First-principles data

| crystal | symmetry | system | functional | remark | dilatation ΔV/V [%] |
|---|---|---|---|---|---|
| hexagonal W3ReSe8 | P-6m2, hexagonal | at 3 GPa | PBE+D3(BJ) | - | -4.926 |
| Hf<sub>2</sub>CSi | R-3m | under an applied pressure of 2 GPa | DFT-PBE | - | -1.215 |
| PbHfO<sub>2</sub>S | P4/mmm | under an applied pressure of 6 GPa | DFT (LDA) | - | -4.011 |
| γ-TiAl | - | under an applied pressure of 9 GPa | DFT-PBEsol | - | -6.365 |
| ordered CdSe<sub>0.2</sub>Te<sub>0.8</sub> | I4/mmm | under an applied pressure of 4 GPa | DFT-r2SCAN | - | -6.083 |
| Sc<sub>3</sub>InAl<sub>2</sub>N<sub>6</sub> | P3m1 | under an applied pressure of 8 GPa | DFT-PBEsol | - | -3.354 |
| Pt<sub>2</sub>Pd<sub>3</sub>Ge<sub>2</sub>Si<sub>3</sub> | P3m1 | under an applied pressure of 2.5 GPa | DFT-r2SCAN | - | -1.979 |
| LaFeSi | P4/nmm | under an applied pressure of 15 GPa | DFT-PBEsol | - | -13.84 |
| CuInO<sub>2</sub> | P4mm | under an applied pressure of 3 GPa | DFT-PBEsol | doubtful | -4.237 |
| Mn<sub>3</sub>Fe<sub>3</sub>SnGe | P-6m2 | under an applied pressure of 5 GPa | DFT-PBEsol | - | -2.582 |
| ZrWO<sub>5</sub> | I4mm | under an applied pressure of 5 GPa | DFT-PBEsol | - | -3.770 |
| ordered W<sub>0.5</sub>Mo<sub>0.5</sub>O<sub>3</sub> | P4/mmm | under an applied pressure of 5 GPa | DFT-r2SCAN | - | -1.956 |
| L10 NiFe | P4/mmm | under an applied pressure of 10 GPa | DFT-PBE | - | -4.672 |
| ordered InTe<sub>0.5</sub>S<sub>0.5</sub> | R-3m | under an applied pressure of 1 GPa | DFT-PBEsol | - | -1.676 |
| SnGe<sub>2</sub>Te<sub>3</sub> | I4/mmm | under an applied pressure of 1.5 GPa | DFT-PBEsol | - | -2.739 |
| Sc<sub>2</sub>ZnSnO<sub>6</sub> | P-6m2 | under an applied pressure of 2 GPa | DFT-PBEsol | - | -1.174 |
| PbGe<sub>5</sub>C<sub>2</sub> | P3m1 | under an applied pressure of 8 GPa | DFT-PBEsol | - | -7.232 |
| ordered Si<sub>0.5</sub>Sn<sub>0.5</sub> | P6<sub>3</sub>mc | under an applied pressure of 8 GPa | DFT-PBEsol | - | -9.712 |
| Hf<sub>2</sub>ZrMoN<sub>4</sub> | P3m1 | under an applied pressure of 2.5 GPa | DFT-PBEsol | - | -0.897 |
| 15R-ZnS | R3m | under an applied pressure of 6 GPa | DFT-PBEsol | - | -6.387 |
| ordered Ga<sub>0.25</sub>Al<sub>0.75</sub>S | I-42m | under an applied pressure of 2.5 GPa | DFT-PBEsol | - | -6.261 |
| TaVSe5 | I4mm | at 3 GPa | DFT-PBE | - | -7.777 |
| ordered In<sub>0.5</sub>Al<sub>0.5</sub> | R-3m | under an applied pressure of 2 GPa | DFT-PBEsol | - | -3.269 |
| Na<sub>4</sub>IrO<sub>4</sub> | I4/m | under an applied pressure of 10 GPa | DFT-PBEsol | - | -12.03 |
| AsAlO3 | R3m | at 6 GPa | DFT-PBE | - | -5.269 |
| CoNi<sub>2</sub>Cu<sub>2</sub> | R3m | under an applied pressure of 10 GPa | DFT-PBEsol | - | -4.309 |
| BeLa<sub>2</sub>Sb<sub>2</sub>Te | P-6m2 | under an applied pressure of 1.5 GPa | DFT-r2SCAN | - | -3.831 |
| Ge<sub>2</sub>Al<sub>2</sub>Te<sub>5</sub> | P-3m1 | under an applied pressure of 2 GPa | rev-vdW-DF2 | - | -4.488 |
| La<sub>4</sub>TiCAs<sub>4</sub> | P-6m2 | under an applied pressure of 2 GPa | DFT-PBEsol | - | -3.602 |
| HfTaSnS<sub>6</sub> | P3m1 | under an applied pressure of 4 GPa | PBE+D3(BJ) | - | -7.764 |
| SnZnO<sub>2</sub> | P4mm | under an applied pressure of 0.5 GPa | PBE+D3(BJ) | - | -2.245 |
| Ba<sub>2</sub>NbSnO<sub>6</sub> | P4/mmm | under an applied pressure of 15 GPa | DFT-PBE | - | -10.61 |